Na3LiTe2 (P-4m2) was studied in BEEF-vdW, where its bulk modulus equals 22 GPa.

Within r2SCAN, Gd5In (P4/mmm) (remark: doubtful: it relaxed to a cell whose proportions differ from the given one's by over 8%) is found to have a net magnetic moment of 6.8 μB/atom.

Within r2SCAN, BaSnF6 (R-3m) (-2% uniaxial strain along [11-20]) (remark: without LO-TO splitting) is found to have a highest zone-center phonon frequency of 589 cm-1.

LiBiOSe (P4/nmm) (-0.75% equibiaxial strain in (001)) was studied in MS1, where its energy relative to the unstrained cell equals 1.157 meV/atom and its mean in-plane stress, positive in tension equals -1.194 GPa.